DFT results

crystal, space group, case, theory, remark, result
CaFe2O4-type SrY2O4, -, "v_Y, site 4c at 0.08 0.25 0.39, in the growth that favours it most", r²SCAN with HSE06 band edges, further charges may be stable, formation energy in the +1 charge state with the Fermi level at the valence band maximum 4.23 eV; formation energy in the -1 charge state with the Fermi level at the valence band maximum 6.25 eV; formation energy in the -2 charge state with the Fermi level at the valence band maximum 6.80 eV; formation energy in the -3 charge state with the Fermi level at the valence band maximum 8.70 eV
CdAlAsSe, R3m, Fe on Al's site, r²SCAN+rVV10 with HSE06 band edges, -, zero-phonon line for hole capture in charge state -1 1.30 eV; Franck–Condon shift for hole capture at charge -1 0.12 eV; peak emission energy Eem for hole capture at charge -1 (if radiative) 1.17 eV; emission FWHM at 300 K for hole capture in charge state -1 0.19 eV
sodium niobium sulfide Na3NbS4, "Fdd2, No. 43", "(010) surface, top layer S, then NaS3, from the bulk band edges", r2SCAN, -, conduction band minimum below the vacuum level 3.96 eV
LiPbP3O9, "P-1, No. 2", "paired Li-on-Pb and Pb-on-Li antisites, charge: 0", r2SCAN, "ends as another defect, in which an exchanged atom lies far from the site that it was given", close anti-site pair energy 1.30 eV